Simulation summary

AlN(101̄0) fully covered by NH₂ on the top Al sites and H on the top N sites, one per site, reaction N-H* + N-AlCl2* → (N)2AlCl* + HCl (later ligand exchange; following N-H* + AlCl3 → N-AlCl2* + HCl; the grafted Al is bonded to one N and two NH2 of the surface), 0.93 nm² cell | r²SCAN+rVV10 (remark: may be largely strain; other bonds change too) | formed Al-N bond length in the final state (FS) 1.95 Å
amorphous Al₂O₃ surface with an OH density of 7.2 nm⁻², reaction OH* + benzotriazole → C6H4N3* + H2O, 1.11 nm² cell | r²SCAN+rVV10 (remark: one patch of a glass that a learned potential made; other bonds change too; the slab has a lower form) | final-state (FS) bond length of the new Al–N bond 2.13 Å